Task: estimate the HSE06 result for the (110) surface of Zn2PAt [I-42d] (6.3 Å film).
Answer: nearest-neighbor distance averaged over all atoms 2.377 Å, slab thickness between the outermost nuclei 5.160 Å and shortest nearest-neighbor distance 2.245 Å

Task: estimate the r2SCAN result for the (010) surface plane of α-Nb2C [Pnma, No. 62] (6.1 Å slab).
Answer: nearest-neighbor distance averaged over all atoms 2.107 Å, slab thickness between the outermost nuclei 4.636 Å and shortest nearest-neighbor distance 2.053 Å

Q: What does PBEsol give for a (110)-oriented film of ScHf3Pt2 (approximately 8 Å thick, indexed in the ordered unit cell, with Ti on the outermost Sc sites)?
A: The nearest-neighbor distance averaged over all atoms is 2.629 Å, the thickness between the outermost atoms is 6.684 Å and the separation between a replacement atom and the closest atom in the rest of the thin film is 2.623 Å.

Task: estimate the PBEsol result for a (10-10)-oriented film of CuIn (about 11 Å thick, with tin in place of the outermost indium).
Answer: nearest-neighbor distance averaged over all atoms 2.596 Å, thickness between the outermost atoms 9.339 Å and separation between a replacement atom and the closest atom in the rest of the thin film 2.652 Å

Task: estimate the r2SCAN result for the (001) surface plane of cubic WSTe [F-43m, No. 216] (15.2 Å slab).
Answer: nearest-neighbor distance averaged over all atoms 2.506 Å, slab thickness between the outermost nuclei 13.98 Å and shortest nearest-neighbor distance 2.296 Å

Task: estimate the r2SCAN result for the (110) surface of Ti4Fe5Al [P4/mmm] (8.2 Å film) (remark: doubtful).
Answer: nearest-neighbor distance averaged over all atoms 2.506 Å, slab thickness between the outermost nuclei 7.521 Å and shortest nearest-neighbor distance 2.439 Å

Q: What does r2SCAN give for the (100) surface plane of tetragonal ZrCoPt2 [I4/mmm, No. 139] (5.8 Å slab)?
A: The nearest-neighbor distance averaged over all atoms is 2.761 Å, the slab thickness between the outermost nuclei is 4.146 Å and the shortest nearest-neighbor distance is 2.742 Å.

Q: What does PBEsol give for a (100)-oriented film of Ba3Sr2Pt (approximately 9 Å thick, indexed in the ordered unit cell, with Ca on the outermost Ba sites)?
A: The nearest-neighbor distance averaged over all atoms is 3.298 Å, the thickness between the outermost atoms is 6.254 Å and the separation between a replacement atom and the closest atom in the rest of the thin film is 2.731 Å.

Task: estimate the HSE06 result for the (11-20) surface plane of rhombohedral LiLuTe2 [R-3m, No. 166] (18.9 Å slab).
Answer: nearest-neighbor distance averaged over all atoms 2.919 Å, slab thickness between the outermost nuclei 17.50 Å and shortest nearest-neighbor distance 2.789 Å

Q: What does PBEsol give for the (10-11) surface plane of rhombohedral Nb6Mn7 [R-3m, No. 166] (12.4 Å slab)?
A: The nearest-neighbor distance averaged over all atoms is 2.503 Å, the slab thickness between the outermost nuclei is 11.76 Å and the shortest nearest-neighbor distance is 2.295 Å.

Task: estimate the PBEsol result for a (110)-oriented film of Ti2WRh (about 9 Å thick, with zirconium in place of the outermost titanium).
Answer: nearest-neighbor distance averaged over all atoms 2.634 Å, thickness between the outermost atoms 7.015 Å and separation between a replacement atom and the closest atom in the rest of the thin film 2.700 Å

Task: estimate the r2SCAN result for the (001) surface plane of monoclinic Ni6AuZn5 [P2/m, No. 10] (18.7 Å slab).
Answer: nearest-neighbor distance averaged over all atoms 2.472 Å, slab thickness between the outermost nuclei 16.93 Å and shortest nearest-neighbor distance 2.436 Å

Task: estimate the HSE06 result for the (110) surface plane of monoclinic BaSnNb2O8 [C2/m, No. 12] (10.0 Å slab).
Answer: nearest-neighbor distance averaged over all atoms 1.913 Å, slab thickness between the outermost nuclei 9.573 Å and shortest nearest-neighbor distance 1.762 Å

Q: What does PBEsol give for a (11-20)-oriented film of KBaBi (about 12 Å thick, with rubidium in place of the outermost potassium)?
A: The nearest-neighbor distance averaged over all atoms is 3.513 Å, the thickness between the outermost atoms is 9.394 Å and the separation between a replacement atom and the closest atom in the rest of the thin film is 3.863 Å.

Task: estimate the r2SCAN result for the (10-10) surface plane of rhombohedral ScHf2Rh4Zn [R-3m, No. 166] (3.9 Å slab).
Answer: nearest-neighbor distance averaged over all atoms 2.534 Å, slab thickness between the outermost nuclei 3.062 Å and shortest nearest-neighbor distance 2.361 Å

Task: estimate the r2SCAN result for the (100) surface of Sc5Sb4S [I4/mmm] (4.0 Å film).
Answer: nearest-neighbor distance averaged over all atoms 2.736 Å, slab thickness between the outermost nuclei 2.871 Å and shortest nearest-neighbor distance 2.493 Å